Simulation summary

* Ba5(AsO4)3F in P63/m: r2SCAN meta-GGA bulk elastic modulus 65 GPa
* K3PtO4 in Pnnm: r2SCAN meta-GGA net magnetic moment μ 0.00 μB per atom
* Cu2VI5 in Pm: r2SCAN meta-GGA average volume per atom 32.0 Å3/atom
* InNbMoO7 in P-3, (0001) surface: r2SCAN+rVV10 E_vac − E_VBM (semilocal DFT) 9.49 eV, χ (semilocal DFT) 7.13 eV
* BiV3O9 in C2/m: HSE06 hybrid DFT computed band-gap energy 2.66 eV
* (1 1 1) Ba₂MgMoO₆ surface in Fm-3m: r2SCAN+U E_surf 1.21 J/m²
* Te₂SO₇ in Pmn2₁: HSE06 hybrid DFT computed lowest direct bandgap 5.01 eV
* Sm3Fe4Ge13 in P42/mmc: r2SCAN meta-GGA theoretical density 7.73 g/cm^3, decomposition energy ΔE_d (compound minus competing phases) 142 meV/atom, total DOS at the Fermi energy 0.42 per eV per atom
* Hf₃AlN in Cmcm: HSE06 hybrid DFT computed band-gap energy 0.00 eV
* Sr5Bi2Te2 in P21, neutral Te vacancy: r2SCAN+rVV10 vacancy-induced change in total magnetic moment 0.00 μB
* K₂Zr₆C₃O₆ in P-31m: r2SCAN meta-GGA ΔE_f -2.32 eV atom⁻¹
* Sr₂InMoO₅N in Cmc2₁: HSE06 hybrid DFT computed band-gap energy 3.16 eV